formula  symmetry  case  functional  mean atomic volume [Å^3/atom]
CuSnSbTe  R3m  -  GGA-PBEsol  29
RbPtO6I  P312  +1.6% biaxial strain in the (11-20) plane  vdW-DF  19
monoclinic LuFCl₂  C2/c  -  BLYP+D3  20
orthorhombic AlGaNbTi  Pmmm  (100) biaxial strain, ε = -1%  GGA-PBEsol  16